Compound; System; Functional; Remark; Result
clean copper (111) surface; "reaction Ru(C6H6)(chd) → C12H13Ru* + H* (by C-H scission; Ru(C6H6)(chd) = (benzene)(1,3-cyclohexadiene)ruthenium) at a full inhibitor layer of butanethiol (bound by BuSH → C4H9S* + ½ H2; 6.1 per nm²), 1.48 nm² surface unit cell, gas-phase pressure of 10 Pa"; transition-state theory on optB88-vdW//r2SCAN+rVV10; "not checked against measurements; a surface atom is drawn up, over an unknown barrier; from a constrained structure, not a true saddle; the final products' energy is unknown; with estimated vibrations"; "log10 of the net rate per site in s⁻¹ at 150 °C, for this reaction in the absence of competing ones -45.3; log10 of the net rate per site in s⁻¹ at 250 °C, for this reaction in the absence of competing ones -36.8; log10 of the net rate per site in s⁻¹ at 350 °C, for this reaction in the absence of competing ones -30.9"
amorphous SiO2 with 4.1 OH/nm²; "reaction Co(CO)3(NO) → Co(CO)2(NO)* + CO at a full inhibitor layer of (dimethylamino)trimethylsilane (bound by SiMe3(NMe2) + H* → SiC3H9* + C2H7N; 2.8 per nm²), less one molecule per cell,, 1.45 nm² surface unit cell, gas-phase pressure of 10 Pa"; transition-state theory on ωB97M-V//r2SCAN+rVV10; "not checked against measurements; from a constrained structure, not a true saddle; its electronic state is in doubt; one patch of a glass that a learned potential made; the slab has a lower form; with estimated vibrations"; "log10 of the net rate per site in s⁻¹ at 150 °C, for this reaction in the absence of competing ones -6.5; log10 of the net rate per site in s⁻¹ at 250 °C, for this reaction in the absence of competing ones -5.1; log10 of the net rate per site in s⁻¹ at 350 °C, for this reaction in the absence of competing ones -4.1"
amorphous HfO2 with 6.7 OH/nm²; "reaction O-H* + GaCl3 → O-GaCl2* + HCl at a full inhibitor layer of (dimethylamino)trimethylsilane (bound by SiMe3(NMe2) + H* → SiC3H9* + C2H7N; 2.5 per nm²), 1.19 nm² surface unit cell, gas-phase pressure of 10 Pa"; transition-state theory on r2SCAN+rVV10; "not checked against measurements; from a constrained structure, not a true saddle; one patch of a glass that a learned potential made; the top may be a constrained point on the way into the layer; with estimated vibrations"; "log10 of the net rate per site in s⁻¹ at 150 °C, for this reaction in the absence of competing ones -6.0; log10 of the net rate per site in s⁻¹ at 250 °C, for this reaction in the absence of competing ones -2.3; log10 of the net rate per site in s⁻¹ at 350 °C, for this reaction in the absence of competing ones 0.1"
clean TiN(100) surface; "reaction Mo(CO)6 → Mo(CO)5* + CO* at a full inhibitor layer of pivalic acid (bound by tBuCOOH → C5H9O2* + ½ H2; 3.9 per nm²), less one molecule per cell,, 1.78 nm² surface unit cell, gas-phase pressure of 10 Pa"; transition-state theory on optB88-vdW//r2SCAN+rVV10; "not checked against measurements; its electronic state is in doubt; with estimated vibrations"; "log10 of the net rate per site in s⁻¹ at 150 °C, for this reaction in the absence of competing ones -29.7; log10 of the net rate per site in s⁻¹ at 250 °C, for this reaction in the absence of competing ones -24.4; log10 of the net rate per site in s⁻¹ at 350 °C, for this reaction in the absence of competing ones -20.8"
a-Si3N4 slab terminated by NH2 (4.3 nm⁻²) and NH (4.3 nm⁻²); "reaction [C8H17O3P]H* + HfCp(NMe2)3 → [C8H17O3P]Hf(C5H5)(NMe2)2* + HNMe2 (HfCp(NMe2)3 = (cyclopentadienyl)tris(dimethylamido)hafnium) at a full inhibitor layer of octylphosphonic acid (bound by OctPO3H2 + NH2* → PC8H18O3* + NH3; 4.3 per nm²), less one molecule per cell,, 1.16 nm² surface unit cell, gas-phase pressure of 10 Pa"; transition-state theory on rev-vdW-DF2//r2SCAN+rVV10; "not checked against measurements; its edge-sharing tetrahedra may be unusually reactive; one patch of a glass that a learned potential made; the reference layer relaxed to a lower form; the slab has a lower form; with estimated vibrations"; "log10 of the net rate per site in s⁻¹ at 150 °C, for this reaction in the absence of competing ones -22.3; log10 of the net rate per site in s⁻¹ at 250 °C, for this reaction in the absence of competing ones -19.3; log10 of the net rate per site in s⁻¹ at 350 °C, for this reaction in the absence of competing ones -17.2"
clean ruthenium (10-10) surface; "reaction Ru(EtCp)2 → C14H17Ru* + H* (by C-H scission; Ru(EtCp)2 = bis(ethylcyclopentadienyl)ruthenium) at a full inhibitor layer of aniline (bound by aniline → C6H6N* + ½ H2; 3.3 per nm²), 0.92 nm² surface unit cell, gas-phase pressure of 10 Pa"; transition-state theory on rev-vdW-DF2//r2SCAN+rVV10; "not checked against measurements; assumes that the H is carried off; crowded by its periodic images; its electronic state is in doubt; r2SCAN+rVV10's magnetism here may be an artefact; the inhibitors move aside, over an unknown barrier; with estimated vibrations"; "log10 of the net rate per site in s⁻¹ at 150 °C, for this reaction in the absence of competing ones -13.8; log10 of the net rate per site in s⁻¹ at 250 °C, for this reaction in the absence of competing ones -11.3; log10 of the net rate per site in s⁻¹ at 350 °C, for this reaction in the absence of competing ones -9.6"
clean tungsten (110) surface; "reaction C6H13S* → C6H13* + S* at a full inhibitor layer of hexanethiol (bound by HexSH → C6H13S* + ½ H2; 6.1 per nm²), 1.48 nm² periodic slab model"; transition-state theory on rev-vdW-DF2//r2SCAN+rVV10; "r2SCAN+rVV10 missed its lab check on layers' densities and losses; the loss may only thin the layer; the product can fall back, so it assumes a further step that takes 1 s; the products may lie far above their lowest places; the reference surface relaxed to a lower form; with estimated vibrations"; "log10 of the net rate per site in s⁻¹ at 150 °C, for this reaction in the absence of competing ones 1.4; log10 of the net rate per site in s⁻¹ at 250 °C, for this reaction in the absence of competing ones 1.1; log10 of the net rate per site in s⁻¹ at 350 °C, for this reaction in the absence of competing ones 0.8; log10 of the net rate per site in s⁻¹ at 450 °C, for this reaction in the absence of competing ones 0.7"
amorphous TiO2 with 4.1 OH/nm²; reaction Ru(acac)2(CO)2 → Ru(acac)(CO)2* + acac* (Ru(acac)2(CO)2 = bis(acetylacetonato)dicarbonylruthenium), 1.46 nm² surface unit cell, gas-phase pressure of 10 Pa; transition-state theory on ωB97M-V//r2SCAN+rVV10; "r2SCAN+rVV10 missed its lab check on sticking probabilities; a lower, reacted state exists; one patch of a glass that a learned potential made; the product can fall back, so it assumes a further step that takes 1 s; the saddle may be that of another motion"; "log10 of the net rate per site in s⁻¹ at 150 °C, for this reaction in the absence of competing ones -4.5; log10 of the net rate per site in s⁻¹ at 250 °C, for this reaction in the absence of competing ones -6.9; log10 of the net rate per site in s⁻¹ at 350 °C, for this reaction in the absence of competing ones -8.6; log10 of the net rate per site in s⁻¹ at 450 °C, for this reaction in the absence of competing ones -9.8"